Task: estimate the revPBE result for InScN2 [P-4m2].
Answer: theoretical VBM–CBM gap 1.40 eV

Task: estimate the DFT-PBE result for Pt$_{2}$Pd$_{4}$GeSi$_{2}$ [Amm2] (+0.8% uniaxial strain parallel to [001]).
Answer: first-shell Pt bond distance (max.) 3.202 angstrom and mean transverse strain ε$_{trans}$ -0.300 %

Q: What does DFT-PBE give for InZnBiS$_{4}$ [I$\bar{4}$] (0.5 GPa)?
A: The volume per atom is 26.7 Å3/atom.

Task: estimate the MACE-MPA-0 (machine-learned potential) result for Hg [I4/mmm] (remark: doubtful: it relaxed to a cell whose proportions differ from the given one's by over 8%).
Answer: relative total energy (P6/mmm phase taken as zero) -3.82 meV atom⁻¹